DFT results

Task: estimate the DFT-r2SCAN result for HfVMn (#74).
Answer: N(E) within ~0.2 eV of E_F 0.584 states/eV per atom

Task: estimate the r²SCAN+rVV10 result for NbTiN2 (#160).
Answer: N(E) within ~0.2 eV of E_F 0.512 states/eV per atom and mean Fermi speed 4.321 10⁵ m/s

Q: What does RPBE give for Pb2BiSbS6 (#12) (remark: doubtful)?
A: The N(E) within ~0.2 eV of E_F is 0.272 states/eV per atom.

Q: What does DFT-r2SCAN give for NaBaIn2GaP4 (#111) (remark: doubtful)?
A: The N(E) within ~0.2 eV of E_F is 0.026 states/eV per atom.

Task: estimate the DFT-PBE result for RuNbN2 (#123) (at 12 gigapascals).
Answer: N(E) within ~0.2 eV of E_F 0.498 states/eV per atom and mean Fermi speed 4.193 10⁵ m/s

Task: estimate the DFT-PBE result for CdGaGeH (#156).
Answer: N(E) within ~0.2 eV of E_F 0.251 states/eV per atom and mean Fermi speed 9.284 10⁵ m/s

Q: What does DFT-r2SCAN give for ZrRuC (#189) (biaxial ε_∥ = -2.4%, (11-20) plane)?
A: The N(E) within ~0.2 eV of E_F is 0.480 states/eV per atom.

Task: estimate the rSCAN result for CuZn2GaSe4 (#160) (biaxial ε_∥ = +2%, (0001) plane).
Answer: N(E) within ~0.2 eV of E_F 0.250 states/eV per atom